{"compound": "Ba1 Sr5 Te6", "space_group": "C2/m, monoclinic", "system": "holes in the valence band", "method": "HSE06 + spin-orbit coupling", "S (900 K, doping 1e+18 cm⁻³) [μV/K]": 612, "S (900 K, doping 1e+19 cm⁻³) [μV/K]": 414, "S (900 K, doping 1e+20 cm⁻³) [μV/K]": 224, "S (900 K, doping 1e+21 cm⁻³) [μV/K]": 78}
{"compound": "monoclinic silver orthovanadate", "system": "electrons as charge carriers", "method": "HSE06 + spin-orbit coupling", "S (900 K, doping 1e+18 cm⁻³) [μV/K]": -699, "S (900 K, doping 1e+19 cm⁻³) [μV/K]": -501, "S (900 K, doping 1e+20 cm⁻³) [μV/K]": -303, "S (900 K, doping 1e+21 cm⁻³) [μV/K]": -112}